DFT results

Formula & Space group & System & Theory & Result \\
\hline
Y2Mn2CoRuGe4 & C222 & - & HSE06 & density of states within about 0.2 eV of the Fermi energy 0.239 states/eV per atom; spin polarization near the Fermi level 40.73 %; maximum local spin moment 3.983 Bohr magnetons \\
NiAuPb$_{2}$ & P$\bar{3}$m1 & (10$\bar{1}$0) biaxial strain, ε = -2.4% & LDA & density of states within about 0.2 eV of the Fermi energy 0.527 states/eV per atom; avg. Fermi velocity v$_{F}$ 7.272 10⁵ m/s; mean in-plane normal stress in the tension-positive convention -3.224 GPa \\
B19 TiPd & - & - & LDA & density of states within about 0.2 eV of the Fermi energy 1.155 states/eV per atom; avg. Fermi velocity v$_{F}$ 2.971 10⁵ m/s \\
HfZrGa & P6$_{3}$/mmc & - & r2SCAN & density of states within about 0.2 eV of the Fermi energy 0.874 states/eV per atom; unscreened plasma energy averaged over polarisation directions 4.301 eV; intraband plasma energy for polarisation parallel to the basal plane 3.389 eV; c-axis Drude plasma frequency 5.703 eV; ρ$_{0λ}$ averaged over transport directions 11.16 10⁻¹⁶ Ω m²; basal-plane ρλ 16.45 10⁻¹⁶ Ω m² \\
Hf$_{3}$MoRu$_{2}$ & P4/mmm & - & LDA & density of states within about 0.2 eV of the Fermi energy 0.634 states/eV per atom \\
HfTi2InB & P4/mmm & - & PBEsol & density of states within about 0.2 eV of the Fermi energy 0.675 states/eV per atom; Voigt–Reuss–Hill shear modulus 95.89 GPa; polycrystalline Young's modulus (Hill) 232.1 GPa; C$_{11}$ 295.5 GPa; C$_{12}$ 58.83 GPa; C$_{13}$ 43.06 GPa \\
AlB2-type ScB2 & P6/mmm & +1.6% biaxial strain in the (0001) plane, other dimensions held & HSE06 & density of states within about 0.2 eV of the Fermi energy 0.218 states/eV per atom; avg. Fermi velocity v$_{F}$ 7.405 10⁵ m/s; total energy per atom referenced to zero strain 8.992 meV/atom; mean in-plane normal stress in the tension-positive convention 8.739 GPa \\
Mo$_{2}$Ru$_{2}$CN & Pm & - & r2SCAN & density of states within about 0.2 eV of the Fermi energy 0.513 states/eV per atom; unscreened plasma energy averaged over polarisation directions 3.147 eV; ρ$_{0λ}$ averaged over transport directions 18.86 10⁻¹⁶ Ω m² \\